Calculated properties

Task: estimate the MACE-MPA-0 (machine-learned potential) result for trigonal Al2C4Ti3W3 (space group #156).
Answer: bulk modulus K 258 GPa

Q: What does OFR2 give for tetragonal O6OsPb2Zn (space group #87)?
A: The density of states N(E) averaged over approximately EF ± 0.2 eV is 0.385 states/eV per atom, the spin polarization near the Fermi level is 66.56 % and the highest spin magnetic moment among all atomic sites is 1.250 Bohr magnetons.

Task: estimate the GGA-PBEsol result for chalcopyrite ZnSiP2 (space group I-42d) (+1.6% biaxial strain in the (001) plane, other dimensions held).
Answer: electron band mass 0.36 m₀
In experiments on unstrained ZnSiP2 (I-42d), the electron mass is 0.11 m_e.

Task: estimate the r²SCAN+D3(BJ) result for C2H6Cl5SeTa (space group Cmc21) (-2% biaxial strain in the (001) plane) (remark: doubtful).
Answer: electron band mass 4.54 m₀

Task: estimate the GGA-PBEsol result for trigonal Al3AsInSb3 (space group #156) (remark: without LO-TO splitting).
Answer: highest phonon wavenumber at q = 0 (without LO–TO splitting) 345 cm⁻¹

Q: What does r²SCAN give for HfZrIr2Co2Pb2 (space group P-4m2) (remark: doubtful: it relaxed to a cell whose proportions differ from the given one's by over 8%; without LO-TO splitting)?
A: The highest phonon wavenumber at q = 0 (without LO–TO splitting) is 195 cm⁻¹.

Q: What does GGA-PBEsol give for monoclinic PbPdY2 (space group #11) (on the lattice of Y2PdGe)?
A: The density of states N(E) averaged over approximately EF ± 0.2 eV is 0.408 states/eV per atom.

Q: What does HSE06+D3 give for orthorhombic carbon dioxide (CO2) (space group #60)?
A: The theoretical VBM–CBM gap is 8.35 eV.

Q: What does LAK give for orthorhombic La3LuMg2O8 (space group #38)?
A: The electron band mass is 0.56 m₀.

Q: What does HSE give for orthorhombic Co3Fe (space group #59)?
A: The density of states N(E) averaged over approximately EF ± 0.2 eV is 0.312 states/eV per atom, the spin polarization near the Fermi level is -26.01 % and the highest spin magnetic moment among all atomic sites is 3.158 Bohr magnetons.

Q: What does GGA-PBEsol give for trigonal CNNbW (space group #156) (at 9 GPa)?
A: The density of states N(E) averaged over approximately EF ± 0.2 eV is 0.447 states/eV per atom.

Task: estimate the r²SCAN result for orthorhombic O12Sn3SrTi4 (space group #38) (at 8 GPa).
Answer: a 7.692 Å, lattice constant b 7.654 Å, cell length c 8.078 Å, crystallographic density Dx 5.776 g cm⁻³, mean nearest-neighbour (NN) spacing 1.963 Å and shortest Sn–neighbor distance in the first coordination shell 2.271 Å

Q: What does MACE-MPA-0 (machine-learned potential) give for hexagonal BiC2LiZr4 (space group #187)?
A: The lowest optical phonon frequency at Γ (imaginary shown as negative) is 46.96 cm⁻¹.

Task: estimate the GGA-PBEsol result for a sheet of Bi2BrClO2 (+1% biaxial strain in its plane).
Answer: strain energy 1.878 meV atom⁻¹ and mean in-plane stress (σxx + σyy)/2 (negative in compression) 1.252 N/m

Task: estimate the optB88-vdW result for hexagonal AgAlTi (space group #194).
Answer: bulk modulus K 111 GPa

Task: estimate the GGA-PBEsol result for triclinic HfPbRb2Se4 (space group #1).
Answer: V/N 29.5 A^3/atom

Q: What does GAM give for TiSe (space group Pnma) (-3.6% biaxial strain in the (001) plane)?
A: The optical reflectivity at a wavelength of 589 nm is 47.46 %, the optical constant n at 589 nm is 2.909, the extinction coefficient at 589 nm is 2.621, the optical constant n at 193 nm is 1.630 and the extinction coefficient at 193 nm is 2.444.

Q: What does GFN1-xTB (tight binding) give for tetragonal ReW8 (space group #139) (remark: without LO-TO splitting)?
A: The highest phonon wavenumber at q = 0 (without LO–TO splitting) is 195 cm⁻¹.

Q: What does r²SCAN give for tetragonal NiPd2Ta (space group #139)?
A: The V/N is 14.2 A^3/atom.

Task: estimate the PBEsol+DMFT result for V2Co3Ni3 (space group Pmmm).
Answer: theoretical VBM–CBM gap 0.00 eV

Q: What does r²SCAN+rVV10 give for monoclinic LiMnNaS2 (space group #8)?
A: The V/N is 18.6 A^3/atom.

Q: What does MVS give for Ir7Sn (space group Fm-3m) (+2.4% uniaxial strain along [110], other dimensions held)?
A: The density of states N(E) averaged over approximately EF ± 0.2 eV is 0.676 states/eV per atom.

Q: What does r²SCAN give for cubic I6K2Ru (space group #225)?
A: The highest spin magnetic moment among all atomic sites is 1.431 Bohr magnetons.

Q: What does r²SCAN+D3(BJ) give for In2PAs (space group R-3m)?
A: The electron band mass is 0.05 m₀.